InAl₂BNP₃ [No. 8] by GGA-PBEsol => transverse elastic wave velocity in the polycrystal 3.905 km/s, elastic-constant Debye temperature T_D 507.4 K
Bi₂Ti₄SbAs₅ [No. 6] by PET-MAD-S 1.6 (machine-learned potential) => transverse elastic wave velocity in the polycrystal 2.522 km/s, elastic-constant Debye temperature T_D 310.0 K
Pb2FeO2F2 [I4/mmm] by GGA-PBEsol => transverse elastic wave velocity in the polycrystal 2.011 km/s, elastic-constant Debye temperature T_D 272.9 K
CuZrGe [I4/mmm] by GGA-PBEsol => transverse elastic wave velocity in the polycrystal 3.329 km/s, elastic-constant Debye temperature T_D 437.2 K
hexagonal close-packed lead, hexagonal close-packed starting structure by GGA-PBEsol => transverse elastic wave velocity in the polycrystal 1.079 km/s, elastic-constant Debye temperature T_D 117.0 K; vs lab value: Pb (Fm-3m): transverse speed of sound 700 m/s, or 0.7 km/s (293 K); Pb (phase not stated): Debye temperature 88 K (14 to 573 K, calorimetric, mean value fitted over temperature range)
MgSiPAs [No. 24] by GGA-PBEsol => transverse elastic wave velocity in the polycrystal 3.129 km/s, elastic-constant Debye temperature T_D 372.2 K
Cd₃MgTi₈ [No. 12] by PET-MAD-S 1.6 (machine-learned potential) => transverse elastic wave velocity in the polycrystal 2.662 km/s, elastic-constant Debye temperature T_D 336.7 K
YScSe₃ [No. 11] by GGA-PBEsol => transverse elastic wave velocity in the polycrystal 2.161 km/s, elastic-constant Debye temperature T_D 241.9 K
NiCoFe₃ [No. 63] by EAM (force field) (remark: doubtful: it relaxed to a cell whose proportions differ from the given one's by over 8%) => transverse elastic wave velocity in the polycrystal 2.696 km/s, elastic-constant Debye temperature T_D 399.1 K
Au₈TaSc [No. 83] by PET-MAD-S 1.6 (machine-learned potential) => transverse elastic wave velocity in the polycrystal 1.428 km/s, elastic-constant Debye temperature T_D 184.6 K
Ca₂SrBaO₄ [No. 65] by GGA-PBEsol => transverse elastic wave velocity in the polycrystal 3.444 km/s, elastic-constant Debye temperature T_D 448.6 K
GaAlFe [No. 43] by GGA-PBEsol => transverse elastic wave velocity in the polycrystal 3.642 km/s, elastic-constant Debye temperature T_D 519.0 K
SnAl₃V₄Ta₄ [No. 10] by MACE-MPA-0 (machine-learned potential) => transverse elastic wave velocity in the polycrystal 2.849 km/s, elastic-constant Debye temperature T_D 369.7 K
MgCuAgSiSe4 [I-4] by PET-OMat-S (machine-learned potential) => transverse elastic wave velocity in the polycrystal 2.040 km/s, elastic-constant Debye temperature T_D 236.2 K
Ag₄Hf₄ScY₃ [No. 8] by PET-MAD-S 1.6 (machine-learned potential) => transverse elastic wave velocity in the polycrystal 1.785 km/s, elastic-constant Debye temperature T_D 210.5 K
ZnCuTiGe [No. 47] by HSE => transverse elastic wave velocity in the polycrystal 3.162 km/s, elastic-constant Debye temperature T_D 431.0 K
CuNiLa₂ [No. 38] by HSE => transverse elastic wave velocity in the polycrystal 1.205 km/s, elastic-constant Debye temperature T_D 139.7 K
BeCdZn2Se4 [Pmm2] by GGA-PBEsol => transverse elastic wave velocity in the polycrystal 2.273 km/s, elastic-constant Debye temperature T_D 269.5 K
In₂AgLiSe₃S [No. 1] by MACE-MPA-0+D3(BJ) (machine-learned potential) => transverse elastic wave velocity in the polycrystal 1.616 km/s, elastic-constant Debye temperature T_D 183.7 K
MgK₂H₃F [No. 71] by GGA-PBEsol => transverse elastic wave velocity in the polycrystal 3.203 km/s, elastic-constant Debye temperature T_D 424.3 K
Na2InAlSeS3 [P1] by GGA-PBEsol => transverse elastic wave velocity in the polycrystal 1.819 km/s, elastic-constant Debye temperature T_D 208.4 K
Zn₅SeTe₄ [No. 44] by GGA-PBEsol => transverse elastic wave velocity in the polycrystal 2.092 km/s, elastic-constant Debye temperature T_D 232.6 K
Zn₂Fe₂Ge [No. 164] by HSE => transverse elastic wave velocity in the polycrystal 2.689 km/s, elastic-constant Debye temperature T_D 357.3 K
Cr₃VSe₅S [No. 1] by MACE-MPA-0 (machine-learned potential) => transverse elastic wave velocity in the polycrystal 2.696 km/s, elastic-constant Debye temperature T_D 327.2 K
Sn₃In₅Ni₄ [No. 215] by MACE-MPA-0 (machine-learned potential) => transverse elastic wave velocity in the polycrystal 2.164 km/s, elastic-constant Debye temperature T_D 263.6 K
Zn₂Cd₂STe₂Se [No. 6] by PET-MAD-S 1.6 (machine-learned potential) => transverse elastic wave velocity in the polycrystal 1.906 km/s, elastic-constant Debye temperature T_D 210.0 K
Ru₃Ni₃Zr₄Hf₂ [No. 139] by GGA-PBEsol => transverse elastic wave velocity in the polycrystal 2.116 km/s, elastic-constant Debye temperature T_D 280.2 K
HgMgS₂ [No. 31] by DFT-LDA => transverse elastic wave velocity in the polycrystal 1.913 km/s, elastic-constant Debye temperature T_D 231.6 K
Al₈P₇As [No. 160] by GGA-PBEsol => transverse elastic wave velocity in the polycrystal 4.204 km/s, elastic-constant Debye temperature T_D 507.2 K
Cs2Rb2AuI2Cl [P2/m] by SevenNet-l3i5+D3(BJ) (machine-learned potential) => transverse elastic wave velocity in the polycrystal 1.029 km/s, elastic-constant Debye temperature T_D 95.46 K
Au₃AgCa₄P₄ [No. 44] by PET-MAD-S 1.6 (machine-learned potential) => transverse elastic wave velocity in the polycrystal 2.396 km/s, elastic-constant Debye temperature T_D 288.3 K
Mg2SnSiO6 [R3] by PET-OMAD-S (machine-learned potential) => transverse elastic wave velocity in the polycrystal 4.469 km/s, elastic-constant Debye temperature T_D 685.7 K